Calculated properties

the reactant complex of the gas-phase protolysis Cu(Me-amd) + N2H4 → Cu(NH2NH) + HMe-amd, singlet; HMe-amd: N,N'-dimethylacetamidine, Me-amd: N,N'-dimethylacetamidinate by ωB97X-D3(BJ) -> H-N distance (bond that the reaction forms) 2.16 Å, H-N Mayer bond order (bond that the reaction forms) 0.07
one added water molecule (whole or as two hydroxyls) in amorphous In-Ga oxide (In:Ga = 3:1), at a site beside a void where it rests at charge 0 as two hydroxyls, with O bonded to Ga at 2.17 Å, In at 2.21 Å, In at 2.29 Å, and O bonded to In at 2.16 Å, In at 2.19 Å, In at 2.35 Å, Fermi level at the conduction band minimum, against water vapour by HSE06 (relaxed in HSE06) (remark: a learned potential made the glass; not checked against measurements, and a related check on crystals missed; without dispersion; one site in one model) -> formation energy (charge 0) -1.47 eV
α-cristobalite SiO2(101) surface with 4.9 single silanol groups per nm², surface O atom (bonded to H and Si, and to Ga of the adsorbate; donating an H bond to O; level with the adsorbate-free surface's top heavy atom) beside intact adsorbed GaF3, 0.61 nm⁻² coverage by r2SCAN ΔSCF on r2SCAN+rVV10 geometries (remark: its lab check passed, but had no case like this) -> core-level O 1s binding energy (from the vacuum level of the adsorbate-free surface, calibrated to one measured line) 540.21 eV, core-level O 1s binding-energy shift (relative to the substrate's own line) 2.24 eV, initial-state part of the O 1s shift (relative to the substrate's own line) 1.96 eV, final-state (screening) part of the O 1s shift (relative to the substrate's own line) 0.28 eV
cubic diamond (carbon), Al_i, q = -1 by PBEsol (partly with r2SCAN force constants) + T-matrix (remark: not checked against measurements; from a small supercell, whose images affect the defect strongly) -> resonant phonon-scattering frequency 9.5 THz
Co(0001) with 1.2×10¹⁴ cm⁻² Br adsorbed on the terrace, etch step *Co + *Br → CoBr(g) (the Co is an adatom, and takes Br from the terrace), lateral cell area of 0.84 nm² by r2SCAN+rVV10 (remark: not checked against measurements; the product is barely a minimum) -> reverse barrier (from the adsorbed products) 0.01 eV
single Rh adatom on unpassivated W-terminated WC(0001), before reaction with the surface by RPBE (remark: the same calculation in r2SCAN+rVV10 missed its lab check) -> binding energy against the free atom (positive if bound) 5.33 eV
N at the asymmetric 52.2° grain boundary (3 -4 0)/(2 -11 10) (Σ75) in bcc W, lowest arrangement found, 2.66 solute atoms per nm² by PBEsol + Landauer transport (remark: the same calculation in r2SCAN missed its lab check on pure metals' clean boundaries) -> specific resistance added to the clean boundary's 0.12 fΩ m², specific resistance 1.60 fΩ m², mean electron reflection probability (incident from the (3 -4 0) grain) 58.6 %, mean electron reflection probability (incident from the (2 -11 10) grain) 59.1 %, Landauer conductance per area 0.3676 ×10¹⁵ S/m²
AlN (wurtzite), Gd content 41.7% of cation sites, zero stress, one Al28Gd20N48 special quasirandom structure (SQS) by HSE06 -> static permittivity perpendicular to c (at fixed strain) 11.79, static permittivity along c (at fixed strain) 14.62
amorphous indium-zinc oxide (1:2 In:Zn), O atom (of a hydroxyl; neighbours Zn at 2.02 Å (which has 4 O), In at 2.16 Å (5 O), In at 2.34 Å (6 O); H at 1.010 Å; 1.01 Å from the defect) at interstitial H (charge +1; as a hydroxyl; nearest metals Zn at 2.4 Å, Zn at 2.6 Å, Zn at 2.6 Å, In at 2.7 Å and In at 2.8 Å) by r2SCAN (remark: not checked against measurements; a learned potential made the glass; without the cell's charged background, about 0.2 eV higher per unit of positive charge; with the core hole its sign may differ) -> initial-state O 1s binding-energy shift (relative to its element's mean in the defect-free film) 0.89 eV, initial-state O 1s binding-energy shift (relative to the same atom without the defect) 1.04 eV
TaAs (I41md), free-standing 0.69 nm thick (100) film, 4 atomic layers by RPBE on rescaled r2SCAN geometries (remark: not checked against measurements) -> excess energy over the bulk crystal (0 K) 0.633 eV/atom, excess energy per nominal surface area (0 K) 1.97 J/m²
an As dangling bond (backed by three Ga) near the interface of HfO2 on GaAs(110), 1.3 Å into the GaAs from interface 1, the upper (110) face of GaAs against HfO2, total charge 0, reaction: As• + H2 → As-H + H by r2SCAN (remark: one path at one site in one model; the released atom ends up bonded, not free; an end point may not be fully relaxed; not checked against measurements) -> energy of the transition state relative to the neutral passivated site alone and a free H atom -0.87 eV, energy of the final state relative to the neutral passivated site alone and a free H atom -0.88 eV
polar orthorhombic (Pca21) HfO2 with Al on 12.5% of the cation sites and compensating vacancies on 3.12% of the O sites, with the dopants clustered on neighbouring sites, stress-free, Hf28Al4O62 cell by PBEsol (remark: not checked against measurements) -> Hill bulk modulus 187 GPa, Hill shear modulus 93 GPa
polar orthorhombic (Pca21) ZrO2 with Fe on 18.8% of the cation sites and compensating vacancies on 4.69% of the O sites, stress-free, one quasi-random Zr26Fe6O61 cell, uniform polarization reversal through the tetragonal structure by r2SCAN (remark: not checked against measurements; includes an atom's hop to another site; an electronic state is unsure) -> energy of the reversed state relative to the start, with the dopants left in place -23.0 meV per formula unit, spontaneous polarization (half the charge switched along c) 34.5 μC/cm²
Ge–H bond cleavage in GeH3-H by OH⁻ in aqueous solution, 3 additional explicit water molecules, 1 M etchant, associative mechanism by ωB97M-V/SMD//B3LYP-D4 (remark: this method missed its lab check) -> electronic energy of the reactant complex relative to the separated reactants -14.2 kJ/mol, electronic energy of the first transition state relative to the separated reactants (Ge-O forms) 53.8 kJ/mol, electronic energy of the first intermediate relative to the separated reactants (adduct) 53.5 kJ/mol, electronic energy of the second intermediate relative to the separated reactants (with the bond broken and a new group on the center) 62.0 kJ/mol, electronic energy of the third transition state relative to the separated reactants (H transfer) 75.1 kJ/mol, electronic energy of the product complex relative to the separated reactants -5.7 kJ/mol
gaseous GeH2⁺, doublet, in loosely held pieces, cation of: germylene by ωB97X-D3(BJ) -> zero-point energy 0.326 eV
monoclinic HfO2 (P21/c), Co on Hf's site, charge -2, spin 3/2, about C1 symmetry, nucleus: Co with 6 O at 2.06 to 2.29 Å, part of the defect and with the most spin by PBEsol on HSE06 geometries -> net spin on the atom (in its Voronoi cell) 2.604 electrons
the aqueous cleavage of the Si-F bond of SiH2(SiH3)-F (a cluster model of silicon after a halogen's etch) by OH⁻, 3 further explicit waters, etchant at 1 mol/L, associative path by B3LYP-D4/C-PCM (remark: this method missed its lab check; rough, as its top isn't a saddle) -> Gibbs energy rise at 25 °C (between the two points that set ωB97M-V's barrier) 36.0 kJ/mol
single gas-phase pair of neutral Cl and Lu atoms, lowest potential curve found, separated-atom asymptote set to zero by scalar-relativistic MP2 (remark: not checked against measurements) -> interaction energy (2 Å apart) -4.544 eV
amorphous gallium-zinc oxide (1:1 Ga:Zn), Ga atom (neighbours O at 1.78, 1.84 and 1.91 Å; H at 1.67 Å; nearest metal Zn at 2.90 Å; 1.67 Å from the defect) at an O vacancy holding one H (charge -1; as H on metal; the missing O was bonded to 2 Ga and 2 Zn; nearest metals Zn at 1.9 Å, Ga at 2.1 Å, Ga at 2.1 Å, Zn at 2.2 Å and Zn at 3.2 Å) by LAK ΔSCF on r2SCAN geometries (remark: not checked against measurements; a learned potential made the glass; metals trap two of the electrons, and in HSE06 such forms are almost never as stable as charge +1; without the cell's charged background, about 0.2 eV higher per unit of positive charge) -> core-level Ga 2p binding-energy shift (relative to its element's mean in the defect-free film) 0.16 eV
gas-phase reaction AlMe2(iBu) → AlHMe2 + Me2C=CH2 by transition-state theory on ωB97M(2)//PBE0-D3(BJ) (remark: not checked against measurements) -> log10 of the high-pressure rate constant in s⁻¹ (200 °C) -0.3, log10 of the high-pressure rate constant in s⁻¹ (300 °C) 2.0, log10 of the high-pressure rate constant in s⁻¹ (400 °C) 3.6
Cu2O(100) with 5.6×10¹⁴ cm⁻² bridging OH (copper native oxide model), reaction O-H* + Mo(NtBu)2(NMe2)2 → O-Mo(NtBu)(NHtBu)(NMe2)2* (Mo(NtBu)2(NMe2)2 = bis(tert-butylimido)bis(dimethylamido)molybdenum), A = 1.43 nm², P = 10 Pa by transition-state theory on optB88-vdW//r2SCAN+rVV10 (remark: r2SCAN+rVV10 missed its lab check on sticking probabilities; a higher saddle may lie on the way; an unconfirmed saddle; from a constrained structure, not a true saddle; the product can fall back, so it assumes a further step that takes 1 s; with estimated vibrations) -> log10 of the net rate per site in s⁻¹, ignoring competing reactions (150 °C) 0.0, log10 of the net rate per site in s⁻¹, ignoring competing reactions (250 °C) -3.6, log10 of the net rate per site in s⁻¹, ignoring competing reactions (350 °C) -6.1, log10 of the net rate per site in s⁻¹, ignoring competing reactions (450 °C) -8.0
clean GaAs(001)-c(4×4)β, reaction Ga(C2H5)3(g) → Ga(C2H5)2* + C2H5* (dissociative adsorption) at the two atoms of one dimer (bare As and bare As), the dimer is the middle one of its block, 1.28 nm² cell by r2SCAN+rVV10 (remark: this method missed its lab check on barriers) -> activation barrier (from the adsorbed state) 1.32 eV, transition-state energy (relative to the separated reactants) 0.50 eV, reverse barrier 2.06 eV, overall barrier (largest rise from any state to a later one) 1.32 eV
iridium (Ir) (Fm-3m), (465) slab, unreconstructed (111) vicinal by RPBE on rescaled PBEsol geometries (remark: not checked against measurements) -> surface energy 2.3 J/m2
a-Al2O3 with a surface OH coverage of 7.2 per nm², Mo(CO)6 adsorbed on a full inhibitor layer of ethanethiol (bound by EtSH + OH* → C2H5S* + H2O; 4.5 per nm²), less one molecule per cell,, lateral cell area: 1.11 nm² by transition-state theory on HSE06-D3(BJ)//r2SCAN+rVV10 (remark: not checked against measurements; one patch of a glass that a learned potential made; the slab has a lower form; with estimated vibrations) -> Arrhenius activation energy of molecular desorption (250 °C) 0.64 eV, log10 of the rate constant of molecular desorption in s⁻¹ (150 °C) 8.8, log10 of the rate constant of molecular desorption in s⁻¹ (250 °C) 10.3, log10 of the rate constant of molecular desorption in s⁻¹ (350 °C) 11.2